| Crystal | Space group | Case | Functional | Result |
|---|---|---|---|---|
| monoclinic HZO | P21, No. 4 | - | HSEsol | calculated largest Eg near the Fermi energy 5.207 eV; calculated occupied-unoccupied gap 5.207 eV |
| trigonal Y2Ga4ScAlN8 | P3m1, No. 156 | - | GGA-PBEsol | formation energy per atom -0.98 eV per atom |
| SnGe2 | P-3m1 | (10-11) surface, 10.5 Å film, hydrogen-capped | r²SCAN | density of states within about 0.2 eV of the Fermi energy 0.037 states/eV per atom |
| orthorhombic RuSbAs | Pmn21, No. 31 | substitutional P impurity at the As site, biaxially strained by -1% in the ordered crystal's own (010) plane, 1 out of 8 | GGA-PBE | substitution energy -0.22 eV |